Relaxed structures from a DFT study of Mg on Ga's site near the interface of amorphous HfO2 on amorphous InGa3Zn2O8

They can include metastable forms and reference structures, such as a clean host or a free molecule. Learned potentials proposed many of the starting structures, and made any amorphous part.

A periodic cell (Ga29Hf40In10MgO160Zn20, net moment 1 μB), relaxed in r2SCAN:
260
Lattice="11 0 0 0 11 0 0 0 25.96" pbc="T T T"
O 6.273 8.412 0.015
Ga 0.9 4.768 0.152
O 0.591 1.296 0.409
Mg 1.788 9.383 0.43
O 4.246 10.95 0.637
O 4.555 5.643 0.696
O 10.301 5.755 0.939
O 3.489 8.358 0.904
Zn 4.81 1.828 0.989
In 9.764 2.434 1.096
O 0.381 8.115 1.074
O 7.792 9.926 1.299
Zn 7.343 0.806 1.701
O 1.852 5.488 1.654
O 7.162 5.803 1.707
Zn 7.092 7.961 1.752
In 9.872 9.772 1.826
Ga 4.457 9.708 2.044
O 1.068 10.383 2.004
Ga 1.413 1.26 2.121
Zn 5.719 4.488 2.053
O 3.175 1.984 2.174
O 6.253 2.566 2.159
Ga 0.497 6.668 2.263
In 3.568 6.673 2.349
O 0.608 3.015 2.368
O 8.968 7.698 2.377
O 9.344 0.857 2.492
O 8.959 3.734 2.606
Ga 8.855 5.628 2.565
Zn 2.614 3.784 2.701
O 5.246 8.039 2.871
O 5.784 10.999 2.924
O 1.778 7.825 3.155
O 4.216 4.858 3.376
O 3.384 10.127 3.506
Zn 7.594 2.839 3.64
O 10.598 5.796 3.604
Zn 4.084 0.978 3.692
Ga 1.525 9.773 3.761
Ga 0.098 4.02 3.861
O 10.293 9.627 3.993
O 1.185 0.776 4.123
O 8.155 6.048 4.341
Ga 6.752 10.666 4.426
In 10.076 0.775 4.516
In 9.079 7.937 4.506
O 1.846 4.129 4.571
Ga 5.531 7.943 4.692
O 7.14 8.912 4.726
O 3.158 6.828 4.801
O 8.002 0.986 4.934
O 10.194 2.941 5.042
O 6.585 3.551 5.079
Ga 3.371 4.999 5.143
O 3.712 1.963 5.247
Ga 7.132 5.195 5.545
O 5.741 6.41 5.644
O 1.564 9.27 5.568
O 5.843 0.214 5.935
In 1.911 1.348 6.024
Ga 2.701 7.993 6.125
Zn 5.055 2.922 6.157
O 4.522 8.655 6.266
O 9.716 7.905 6.479
O 10.793 0.342 6.575
Zn 10.985 9.337 6.695
Ga 7.409 1.09 6.755
Ga 10.394 3.405 6.802
O 4.025 4.528 6.826
Ga 4.697 10.356 7.057
O 1.027 2.707 7.323
O 7.848 5.21 7.271
O 10.468 5.151 7.299
O 2.991 -0.001 7.354
Zn 5.605 7.192 7.381
O 6.277 2.309 7.561
O 9.05 2.323 7.576
Ga 9.07 6.612 7.619
O 1.995 7.424 7.718
O 8.277 10.757 7.779
Ga 9.887 0.639 8.209
O 7.345 7.648 8.197
Zn 0.872 5.882 8.288
O 5.731 10.382 8.56
In 7.647 3.603 8.67
O 0.371 9.811 8.662
Ga 4.157 4.655 8.775
Ga 7.401 9.416 8.836
O 4.507 6.651 8.869
Ga 2.172 10.34 8.88
Zn 1.725 2.665 9.035
O 3.732 2.853 9.13
Zn 5.433 1.505 9.155
O 10.164 6.899 9.211
Ga 2.813 7.383 9.449
O 5.965 4.617 9.573
O 2.333 5.452 9.592
O 3.425 9.172 9.567
O 1.92 0.778 9.955
O 9.887 1.005 10.04
Ga 10.689 8.69 10.014
O 7.142 2.035 10.078
O 8.911 9.328 10.113
In 6.289 6.639 10.172
O 8.833 4.158 10.433
O 6.393 8.838 10.468
O 1.307 7.825 10.6
Ga 9.527 5.866 10.682
Ga 4.823 9.871 10.677
O 4.806 0.691 10.759
O 1.115 3.139 10.778
Ga 8.28 0.923 11.006
Zn 0.471 0.449 11.143
In 3.294 1.998 11.197
O 8.113 6.859 11.167
Ga 1.828 4.807 11.426
Zn 7.2 3.462 11.54
O 3.536 4.03 11.67
O 10.948 5.32 11.692
Ga 7.925 8.805 11.678
O 0.067 9.607 11.85
O 5.059 6.69 11.862
In 10.25 3.142 12.027
O 7.665 10.678 12.208
O 4.493 9.363 12.394
O 8.337 2.1 12.492
Ga 4.723 5.065 12.524
Ga 1.125 8.044 12.494
O 10.976 1.294 12.826
O 2.097 6.326 12.812
O 2.806 0.946 12.923
O 6.232 4.132 12.968
Zn 5.682 8.057 13.194
O 1.29 3.735 13.334
O 10.578 7.414 13.408
O 7.586 8.24 13.376
Zn 10.375 10.408 13.471
Zn 3.446 10.228 13.643
O 9.709 4.191 13.821
Hf 0.242 5.527 13.88
Hf 7.41 0.804 14.087
Hf 1.562 1.953 14.103
O 2.1 8.622 14.058
O 4.3 5.248 14.372
Zn 8.919 7.465 14.54
O 5.727 2.028 14.706
Hf 3.18 6.934 14.709
O 8.921 10.672 14.728
Hf 5.748 4.023 15.044
O 4.923 7.948 14.976
O 0.537 10.797 15.052
O 8.466 2.132 15.332
O 6.127 10.615 15.264
O 1.665 5.681 15.362
O 3.03 2.44 15.502
O 3.302 10.579 15.537
O 7.345 5.057 15.593
O 10.081 5.948 15.624
O 0.395 2.205 15.757
Hf 9.149 4.077 15.823
Hf 9.944 0.849 16.1
Hf 4.613 0.984 16.12
O 7.967 7.883 16.17
Hf 1.568 9.466 16.167
Hf 6.179 8.867 16.429
O 2.707 7.678 16.603
O 0.003 8.11 16.718
O 5.412 3.949 17.025
O 10.981 4.126 17.067
Hf 0.704 6.209 17.09
Hf 1.841 2.99 17.159
O 10.139 10.388 17.497
O 5.975 1.212 17.604
O 5.494 7.195 17.551
O 8.457 4.285 17.733
Hf 6.872 5.642 17.803
Hf 9.152 8.495 17.76
O 3.514 1.872 17.893
O 9.538 1.851 17.867
O 4.953 9.727 17.908
O 7.512 9.708 17.901
O 2.16 10.088 17.909
O 2.21 4.831 18.011
Hf 3.702 8.09 18.436
O 1.061 1.764 18.564
O 8.254 6.854 18.7
Hf 5.303 2.845 18.793
Hf 10.076 3.666 18.91
O 10.771 5.779 18.916
O 1.678 7.517 19
Hf 10.112 0.442 19.24
Hf 6.45 10.952 19.223
Hf 2.711 0.492 19.327
O 6.106 4.771 19.414
O 10.152 8.44 19.567
O 3.871 6.47 19.674
O 6.952 2.098 19.787
Hf 1.82 5.628 19.929
O 4.669 0.938 19.98
O 3.298 9.431 20.096
O 8.418 10.806 20.133
O 0.788 10.788 20.204
O 0.766 3.907 20.305
O 8.894 4.543 20.296
O 9.884 2.104 20.443
O 4.209 3.453 20.419
Hf 9.493 6.508 20.473
Hf 0.984 8.771 20.533
O 6.181 9.743 20.915
O 2.406 1.589 21.129
Hf 4.79 5.333 21.179
Hf 7.646 3.25 21.283
O 0.438 6.775 21.296
O 8.082 7.679 21.34
Hf 0.602 2.287 21.511
O 2.704 5.597 21.749
Hf 8.141 9.622 21.815
Hf 4.408 9.047 21.861
Hf 4.257 2.029 21.986
O 6.693 4.915 21.972
O 5.317 7.183 22.033
O 10.348 9.357 22.008
O 2.312 8.428 22.14
O 6.27 2.141 22.505
O 9.174 5.737 22.546
O 4.294 10.966 22.503
O 8.755 2.773 22.907
O 4.32 3.999 22.88
Hf 7.271 6.678 22.984
O 0.582 3.456 23.111
Hf 1.679 6.757 23.092
O 0.35 0.964 23.174
O 7.144 8.735 23.46
O 8.718 10.727 23.487
Hf 9.756 4.301 23.817
Hf 10.756 10.134 23.769
O 3.273 1.79 23.962
O 4.22 8.928 24.025
O 0.585 8.251 24.202
Hf 7.147 2.206 24.41
O 3.133 6.298 24.414
O 0.328 5.781 24.507
O 5.842 5.958 24.469
Hf 3.939 10.896 24.522
O 6.13 0.312 24.716
Hf 1.33 2.017 24.66
Hf 4.157 4.424 24.785
O 8.473 6.774 24.808
O 1.906 10.614 24.82
O 8.086 3.974 24.992
Hf 7.545 9.928 25.127
Hf 4.65 7.45 25.323
O 5.478 2.982 25.424
O 10.717 3.426 25.484
O 2.355 3.734 25.484
Hf 10.254 7.337 25.462
O 9.671 9.417 25.485
Zn 7.272 5.505 25.795
O 8.251 1.322 25.899

A periodic cell (Ga29Hf40In10MgO160Zn20, charge +1), relaxed in r2SCAN:
260
Lattice="11 0 0 0 11 0 0 0 25.96" pbc="T T T"
O 6.273 8.414 0.008
Ga 0.862 4.788 0.17
O 0.58 1.317 0.431
Mg 1.74 9.379 0.454
O 4.276 10.983 0.638
O 4.517 5.679 0.702
O 10.257 5.785 0.924
O 3.475 8.403 0.874
Zn 4.771 1.87 0.986
O 0.25 8.165 1.022
In 9.738 2.428 1.107
O 7.731 9.928 1.301
O 1.821 5.514 1.635
Zn 7.287 0.806 1.717
O 7.162 5.829 1.685
Zn 7.062 7.949 1.739
In 9.85 9.75 1.839
Zn 5.694 4.542 2.039
Ga 4.463 9.721 2.033
O 1.038 10.405 2.006
Ga 1.401 1.272 2.175
O 3.158 2.019 2.183
O 6.221 2.593 2.151
Ga 0.521 6.769 2.273
O 0.593 3.033 2.396
In 3.49 6.747 2.394
O 8.887 7.73 2.385
O 9.3 0.829 2.471
Ga 8.883 5.619 2.529
O 8.885 3.721 2.553
Zn 2.617 3.837 2.691
O 5.243 8.05 2.846
O 5.802 0.029 2.948
O 1.767 7.832 3.142
O 4.236 4.889 3.361
O 10.589 5.806 3.549
O 3.394 10.149 3.486
Zn 7.559 2.845 3.637
Zn 4.079 0.998 3.687
Ga 1.557 9.648 3.7
Ga 0.152 4.072 3.895
O 10.236 9.602 4.008
O 1.168 0.772 4.118
O 8.184 5.991 4.319
In 10.073 0.757 4.501
In 8.984 7.934 4.526
Ga 6.726 10.63 4.474
O 1.893 4.273 4.565
Ga 5.403 7.849 4.707
O 7.045 8.868 4.751
O 8.005 0.956 4.937
O 3.477 6.895 4.883
O 10.218 2.959 5.026
O 6.618 3.506 5.137
Ga 3.47 5.045 5.156
O 3.691 1.961 5.252
Ga 7.198 5.157 5.568
O 1.608 9.301 5.566
O 5.874 6.402 5.716
O 5.85 0.24 5.982
In 1.904 1.259 6.023
Ga 2.741 8.014 6.126
Zn 5.05 2.884 6.175
O 4.554 8.678 6.365
O 9.712 7.89 6.475
O 10.79 0.316 6.563
Zn 10.994 9.313 6.644
Ga 7.441 1.115 6.758
Ga 10.419 3.382 6.796
O 4.059 4.507 6.845
Ga 4.724 10.371 7.113
O 1.039 2.654 7.318
O 10.512 5.128 7.297
O 7.911 5.181 7.297
O 3.017 0.015 7.394
Zn 5.642 7.217 7.405
O 6.281 2.308 7.601
O 9.058 2.302 7.565
Ga 9.111 6.594 7.627
O 2.02 7.415 7.708
O 8.276 10.752 7.788
Ga 9.905 0.608 8.204
O 7.38 7.634 8.24
Zn 0.924 5.857 8.258
O 0.379 9.803 8.65
O 5.739 10.411 8.646
In 7.682 3.597 8.684
Ga 4.197 4.653 8.779
O 4.539 6.643 8.889
Ga 7.439 9.409 8.851
Ga 2.176 10.325 8.889
Zn 1.756 2.636 9.02
Zn 5.444 1.541 9.194
O 3.772 2.84 9.156
O 10.191 6.881 9.217
Ga 2.84 7.376 9.44
O 5.999 4.608 9.605
O 2.365 5.443 9.583
O 3.443 9.168 9.575
O 1.94 0.761 9.971
O 9.899 1.002 10.033
Ga 10.716 8.668 9.998
O 7.153 2.027 10.095
O 8.944 9.319 10.116
In 6.325 6.636 10.177
O 8.857 4.144 10.45
O 6.428 8.826 10.484
O 1.333 7.819 10.597
Ga 4.872 9.89 10.62
Ga 9.553 5.857 10.687
O 4.828 0.719 10.797
O 1.165 3.129 10.772
Ga 8.305 0.915 11.014
Zn 0.475 0.422 11.134
In 3.275 2.009 11.226
O 8.145 6.85 11.198
Ga 1.851 4.814 11.406
Zn 7.213 3.472 11.552
O 3.554 4.045 11.68
O 10.978 5.303 11.686
Ga 7.968 8.797 11.678
O 5.073 6.718 11.867
O 0.07 9.59 11.853
In 10.274 3.135 12.027
O 7.706 10.661 12.214
O 4.561 9.43 12.38
O 8.335 2.096 12.494
Ga 4.734 5.087 12.532
Ga 1.127 8.036 12.489
O 10.969 1.279 12.807
O 2.107 6.319 12.817
O 2.808 0.927 12.934
O 6.244 4.155 12.97
Zn 5.692 8.078 13.172
O 1.28 3.701 13.341
O 10.582 7.395 13.401
O 7.595 8.232 13.38
Zn 10.365 10.404 13.466
Zn 3.452 10.219 13.637
O 9.704 4.191 13.813
Hf 0.254 5.507 13.875
O 2.114 8.628 14.037
Hf 7.405 0.808 14.088
Hf 1.543 1.916 14.117
O 4.307 5.258 14.377
Zn 8.936 7.444 14.556
O 5.716 2.033 14.699
Hf 3.177 6.933 14.71
O 8.918 10.672 14.731
O 4.922 7.965 14.944
Hf 5.753 4.027 15.042
O 0.544 10.822 15.041
O 8.448 2.134 15.33
O 6.118 10.619 15.256
O 1.665 5.677 15.366
O 3.008 2.426 15.503
O 3.3 10.571 15.53
O 7.346 5.065 15.59
O 10.078 5.948 15.614
O 0.363 2.224 15.755
Hf 9.147 4.075 15.819
Hf 9.931 0.854 16.102
Hf 4.598 0.993 16.114
O 7.957 7.885 16.163
Hf 1.558 9.474 16.163
Hf 6.17 8.875 16.422
O 2.699 7.692 16.594
O 10.99 8.116 16.703
O 5.405 3.957 17.02
O 10.968 4.138 17.069
Hf 0.691 6.215 17.086
Hf 1.825 2.998 17.156
O 5.474 7.201 17.534
O 10.139 10.393 17.494
O 5.956 1.221 17.599
O 8.444 4.292 17.726
Hf 6.861 5.648 17.796
Hf 9.141 8.504 17.754
O 3.497 1.883 17.892
O 9.518 1.857 17.865
O 4.945 9.734 17.904
O 7.501 9.718 17.887
O 2.153 10.095 17.901
O 2.196 4.837 18.012
Hf 3.686 8.104 18.43
O 1.041 1.774 18.558
O 8.238 6.864 18.693
Hf 5.282 2.856 18.791
Hf 10.058 3.672 18.907
O 10.757 5.787 18.913
O 1.664 7.523 18.992
Hf 10.094 0.45 19.238
Hf 6.427 10.96 19.212
Hf 2.689 0.504 19.324
O 6.084 4.785 19.409
O 10.138 8.445 19.559
O 3.855 6.479 19.669
O 6.929 2.106 19.786
Hf 1.798 5.629 19.924
O 4.646 0.946 19.978
O 3.277 9.437 20.091
O 8.393 10.812 20.115
O 0.771 10.794 20.196
O 0.742 3.916 20.31
O 8.869 4.552 20.285
O 9.861 2.111 20.443
O 4.186 3.463 20.415
Hf 9.475 6.515 20.468
Hf 0.969 8.779 20.525
O 6.156 9.752 20.905
O 2.378 1.603 21.125
Hf 4.774 5.339 21.175
Hf 7.631 3.257 21.278
O 0.421 6.786 21.292
O 8.064 7.684 21.335
Hf 0.574 2.296 21.518
O 2.692 5.615 21.743
Hf 8.111 9.635 21.795
Hf 4.385 9.059 21.861
Hf 4.227 2.034 21.982
O 6.671 4.918 21.969
O 5.296 7.191 22.028
O 10.311 9.378 21.992
O 2.292 8.441 22.137
O 6.24 2.162 22.5
O 9.156 5.731 22.533
O 4.26 10.976 22.503
O 8.729 2.783 22.91
O 4.287 4.012 22.878
Hf 7.242 6.683 22.972
O 0.554 3.465 23.119
Hf 1.649 6.774 23.091
O 0.328 0.973 23.181
O 7.12 8.746 23.45
O 8.668 10.767 23.451
Hf 9.73 4.31 23.827
Hf 10.706 10.149 23.754
O 3.247 1.797 23.96
O 4.207 8.941 24.026
O 0.545 8.267 24.172
Hf 7.111 2.204 24.398
O 3.109 6.322 24.409
O 0.304 5.786 24.502
O 5.81 5.962 24.465
Hf 3.917 10.904 24.53
O 6.094 0.328 24.679
Hf 1.313 2.033 24.664
Hf 4.125 4.444 24.788
O 8.428 6.749 24.78
O 1.876 10.637 24.857
O 8.071 3.949 25.016
Hf 7.513 9.946 25.092
Hf 4.613 7.457 25.334
O 5.451 3.001 25.41
Hf 10.208 7.342 25.425
O 9.59 9.427 25.433
O 10.697 3.422 25.498
O 2.325 3.753 25.48
Zn 7.238 5.488 25.777
O 8.189 1.287 25.919

A periodic cell (Ga29Hf40In10MgO160Zn20, charge +1), relaxed in r2SCAN:
260
Lattice="11 0 0 0 11 0 0 0 25.96" pbc="T T T"
O 8.132 1.412 0.012
Ga 0.904 4.786 0.054
O 0.056 0.992 0.164
Mg 1.789 9.554 0.583
O 4.445 10.999 0.601
O 4.493 5.697 0.705
Zn 4.775 1.896 0.823
O 3.456 8.403 0.84
O 10.235 5.857 0.895
In 9.698 2.427 1.132
O 0.234 8.334 1.089
O 0.569 0.133 1.225
O 7.531 10.001 1.331
O 1.771 5.51 1.554
Zn 7.212 0.862 1.718
O 7.125 5.794 1.689
Zn 6.918 7.98 1.806
In 9.621 9.788 1.767
Ga 4.299 9.818 2.039
O 3.238 2.12 2.12
Zn 5.665 4.555 2.061
Ga 0.457 6.761 2.207
O 6.092 2.487 2.349
In 3.462 6.736 2.347
O 0.606 2.826 2.359
O 8.806 7.777 2.397
Ga 1.676 1.167 2.485
Ga 8.831 5.633 2.523
O 9.177 0.847 2.562
O 8.915 3.726 2.582
Zn 2.533 3.9 2.561
O 2.498 10.274 2.565
O 5.053 8.146 2.932
O 1.723 7.69 3.189
O 5.407 10.94 3.18
O 4.181 4.867 3.341
O 10.558 5.754 3.485
Zn 4.627 1.751 3.569
Zn 7.712 2.782 3.746
Ga 0.072 3.989 3.79
Ga 1.341 9.4 3.809
O 10.411 9.575 3.843
O 1.137 0.693 4.202
O 8.169 5.985 4.312
In 10.039 0.74 4.541
O 1.819 4.197 4.47
In 8.984 7.914 4.506
Ga 6.603 10.587 4.513
Ga 5.375 7.797 4.748
O 7.035 8.836 4.702
O 3.461 6.82 4.941
O 7.943 0.892 4.957
O 10.15 2.933 5.001
O 6.581 3.506 5.087
Ga 3.375 4.962 5.128
O 3.748 2.072 5.196
Ga 7.204 5.13 5.566
O 1.674 9.233 5.612
O 5.9 6.385 5.751
In 2.01 1.282 6.006
O 5.82 0.198 6.058
Ga 2.765 7.907 6.215
Zn 5.057 2.942 6.282
O 9.747 7.88 6.425
O 4.55 8.644 6.38
O 10.762 0.251 6.55
Zn 0.048 9.272 6.742
Ga 7.407 1.046 6.8
Ga 10.429 3.373 6.774
O 3.987 4.518 6.844
Ga 4.719 10.312 7.196
O 1.052 2.62 7.273
O 10.546 5.118 7.28
O 7.951 5.15 7.272
O 3.019 0.009 7.392
Zn 5.68 7.18 7.447
O 6.312 2.304 7.602
O 9.088 2.285 7.56
Ga 9.125 6.59 7.613
O 1.973 7.416 7.773
O 8.284 10.718 7.811
Ga 9.903 0.598 8.205
O 7.426 7.617 8.228
Zn 0.903 5.83 8.338
In 7.705 3.581 8.688
O 0.382 9.797 8.674
O 5.769 10.369 8.68
Ga 4.165 4.66 8.797
O 4.526 6.644 8.895
Ga 7.448 9.376 8.892
Ga 2.177 10.331 8.907
Zn 1.736 2.646 9.007
O 3.743 2.851 9.131
Zn 5.445 1.552 9.214
O 10.198 6.878 9.207
Ga 2.838 7.377 9.49
O 5.994 4.604 9.56
O 2.364 5.446 9.624
O 3.455 9.171 9.55
O 1.921 0.774 9.959
O 9.895 0.979 10.033
Ga 10.716 8.677 10.042
O 7.172 2.03 10.093
In 6.311 6.604 10.219
O 8.944 9.295 10.153
O 8.861 4.146 10.446
O 6.423 8.789 10.505
O 1.333 7.83 10.624
O 1.114 3.133 10.746
Ga 9.548 5.86 10.686
Ga 4.872 9.882 10.66
O 4.815 0.708 10.797
Ga 8.301 0.908 11.021
Zn 0.475 0.445 11.15
In 3.276 1.986 11.212
O 8.138 6.832 11.206
Ga 1.831 4.779 11.442
Zn 7.204 3.451 11.548
O 3.538 4.01 11.684
O 10.97 5.322 11.69
Ga 7.948 8.776 11.717
O 5.032 6.684 11.864
O 0.081 9.605 11.867
In 10.249 3.145 12.025
O 7.687 10.656 12.216
O 4.497 9.367 12.372
O 8.324 2.091 12.504
Ga 4.707 5.062 12.536
Ga 1.126 8.042 12.515
O 10.938 1.29 12.812
O 2.104 6.32 12.836
O 2.757 0.92 12.917
O 6.242 4.16 12.955
Zn 5.664 8.058 13.186
O 1.271 3.715 13.312
O 10.57 7.404 13.403
O 7.571 8.219 13.408
Zn 10.345 10.409 13.469
Zn 3.447 10.22 13.625
O 9.697 4.202 13.813
Hf 0.241 5.523 13.876
Hf 7.392 0.809 14.083
Hf 1.52 1.926 14.104
O 2.09 8.623 14.071
O 4.301 5.243 14.383
Zn 8.891 7.403 14.555
O 5.7 2.038 14.683
Hf 3.168 6.922 14.717
O 8.906 10.68 14.738
Hf 5.774 4.032 15.024
O 4.901 7.953 14.968
O 0.533 10.85 15.045
O 6.1 10.625 15.246
O 8.426 2.143 15.334
O 1.656 5.66 15.375
O 2.982 2.425 15.488
O 3.289 10.576 15.521
O 7.363 5.075 15.575
O 10.073 5.958 15.617
O 0.326 2.266 15.736
Hf 9.157 4.072 15.82
Hf 9.917 0.87 16.098
Hf 4.583 1 16.096
Hf 1.55 9.486 16.142
O 7.926 7.851 16.188
Hf 6.157 8.88 16.408
O 2.671 7.683 16.604
O 10.974 8.135 16.697
O 5.407 3.987 16.997
Hf 1.816 3.026 17.14
O 10.968 4.16 17.079
Hf 0.688 6.24 17.082
O 5.463 7.229 17.549
O 10.124 10.413 17.495
O 5.953 1.251 17.574
O 8.447 4.315 17.723
Hf 9.13 8.52 17.738
Hf 6.868 5.685 17.768
O 3.492 1.903 17.871
O 9.506 1.874 17.868
O 7.496 9.744 17.859
O 4.931 9.764 17.891
O 2.132 10.113 17.89
O 2.193 4.853 18.021
Hf 3.676 8.123 18.419
O 1.038 1.815 18.556
O 8.239 6.886 18.703
Hf 5.283 2.894 18.758
Hf 10.058 3.689 18.903
O 10.76 5.808 18.92
O 1.645 7.551 18.994
Hf 10.05 0.458 19.239
Hf 6.402 10.977 19.168
Hf 2.681 0.528 19.294
O 6.073 4.827 19.379
O 10.121 8.48 19.552
O 3.835 6.517 19.668
O 6.922 2.149 19.764
Hf 1.789 5.656 19.921
O 4.646 0.973 19.95
O 3.253 9.464 20.077
O 8.345 10.836 20.112
O 0.743 10.832 20.194
O 0.732 3.938 20.334
O 8.868 4.573 20.273
O 9.845 2.126 20.446
O 4.168 3.496 20.374
Hf 9.463 6.533 20.458
Hf 0.953 8.812 20.497
O 6.118 9.736 20.852
O 2.394 1.61 21.099
Hf 4.773 5.366 21.138
Hf 7.646 3.266 21.26
O 0.397 6.839 21.298
O 8.048 7.689 21.346
Hf 0.591 2.287 21.481
O 2.663 5.657 21.747
Hf 4.363 9.066 21.833
Hf 8.032 9.642 21.777
Hf 4.255 2.06 21.924
O 6.675 4.936 21.937
O 5.275 7.198 22.03
O 10.209 9.424 21.982
O 2.265 8.495 22.134
O 6.257 2.189 22.48
O 9.155 5.707 22.537
O 4.281 10.988 22.455
O 4.301 4.04 22.829
O 8.751 2.776 22.912
Hf 7.229 6.677 22.965
O 0.396 0.9 23.147
O 0.591 3.393 23.132
Hf 1.639 6.828 23.063
O 7.045 8.756 23.427
O 8.578 10.799 23.465
Hf 10.542 10.194 23.733
Hf 9.768 4.305 23.813
O 3.299 1.846 23.888
O 4.176 8.973 24.014
O 0.482 8.359 24.176
Hf 7.176 2.24 24.37
O 3.077 6.304 24.399
O 0.297 5.817 24.483
O 5.791 5.948 24.453
Hf 4.007 10.95 24.481
O 6.115 0.383 24.626
Hf 1.372 1.947 24.63
Hf 4.136 4.452 24.723
O 8.434 6.816 24.759
O 8.119 4.014 24.992
O 2.047 10.884 25.04
Hf 7.397 9.902 25.107
Hf 4.576 7.465 25.307
O 5.507 3.064 25.415
Hf 10.191 7.409 25.442
O 10.768 3.357 25.522
O 2.36 3.688 25.476
O 9.447 9.428 25.467
Zn 7.245 5.549 25.762
O 6.254 8.336 25.949
